Simulation summary

Ba2Mg3PbSb3 (P-3m1, no. 164) by HSE06 with spin-orbit coupling => HSE06 band gap including spin–orbit coupling 0.13 eV
B12MoNb3Zr2 (10-16) surface (P6/mmm, no. 191) by r²SCAN => specific surface energy 2.00 J m-2
BrHfS (R3m, no. 160) by r²SCAN+rVV10 => mean atomic volume 23.2 Å^3/atom
BBe2Sc (Cmcm, no. 63), spin-orbit: if heavy by isotropic Eliashberg theory in r²SCAN => r2SCAN superconducting transition temperature from isotropic Eliashberg theory including any spin-orbit correction 1.9 K
HMg6NSn2 (Fm-3m, no. 225) by r²SCAN => magnetization M 0.00 μB per atom
chalcopyrite copper gallium ditelluride (I-42d, no. 122) by HSE06+D3 => computed energy gap 1.58 eV; vs expt.: band gap = 1.23 eV (chalcopyrite)
Al2As3GaSi2 (21-30) surface (P63mc, no. 186) by r²SCAN+rVV10 => specific surface energy 1.12 J m-2
BS3Y4 (I4/mmm, no. 139) by GGA-PBEsol => ρ 4.80 g/cm3, energy above the lowest-energy combination of other phases 32 meV atom⁻¹, total density of states (TDOS) at EF 0.23 per eV per atom
IrPSe (P213, no. 198) by r²SCAN+rVV10 => magnetization M 0.00 μB per atom
Li3N6O10Y13 (R3m, no. 160) by r²SCAN => ρ 5.31 g/cm3, energy above the lowest-energy combination of other phases 88 meV atom⁻¹, cohesive energy (E_coh) 6.29 eV atom⁻¹, total density of states (TDOS) at EF 0.12 per eV per atom
GeTa2V3 (R-3m, no. 166) by anisotropic Eliashberg theory in r²SCAN => Tc within anisotropic Migdal-Eliashberg theory at the r2SCAN level 5.0 K
Sr4Al2TaNbO12 (P4/mmm) by HSE06 => enthalpy of formation -3.14 eV atom⁻¹